Computed values

formula & space group & case & observed & theory & ionization potential [eV] \\
\hline
MgCd$_{4}$Se$_{2}$Te$_{3}$(100) slab & I$\bar{4}$m2 & 6.7 Å film & - & vdW-DF & 5.18 \\
zinc tungstate & C2/c & 2D sheet, 3 layers & - & r2SCAN0 & 9.34 \\
Lu2YN3 & Immm & (010) surface, 7.2 Å film & - & r2SCAN & 3.22 \\
beta-sodium aluminate(010) slab & - & 10.6 Å film & - & AM05 & 5.52 \\
MgCd2Zn3O6 & - & (10-10) film, about 10 Å thick ({11-20} on the underlying hexagonal axes), with Ge for the outermost Cd & - & r2SCAN & 5.90 \\
wurtzite gallium antimonide(11$\bar{2}$0) slab & - & 6.5 Å film & GaSb (F-43m): ionisation energy 4.91 eV & LDA & 5.12 \\
Sn2SSe3 & P-3m1 & sheet, 2 layers & - & HSE06 & 6.56 \\
vacancy-ordered double perovskite rubidium hexabromostannate(111) slab & - & 18.4 Å film & - & LDA & 6.49 \\